First-principles data

We ran r2SCAN with a full core hole on an O atom (of a hydroxyl; neighbours Ga at 1.97 Å (which has 4 O), In at 2.24 Å (5 O), Zn at 2.31 Å (5 O); H at 0.966 Å; 0.97 Å from the defect) at interstitial H (charge +1; as a hydroxyl; nearest metals Ga at 2.4 Å, In at 2.6 Å, Zn at 2.8 Å, Ga at 3.2 Å and Zn at 3.3 Å) in low-density amorphous structure of InGaZnO4 at 4.75 grams per cubic centimetre (1 eV broadening applied, energy calibrant: measured ZnO peak) (remark: not checked against measurements; a learned potential made the glass) and found that its absolute height of the 1st of 4 peaks in the oxygen K-edge absorption spectrum is 1.35 Mb, its O K-edge XAS intensity at the top of peak 2 of 4 (as a cross section) is 0.92 Mb, its O K-edge XANES intensity at the top of peak 3 of 4 (as a cross section) is 1.01 Mb and its oxygen K-edge X-ray absorption cross section at peak 4 of 4 is 0.40 Mb.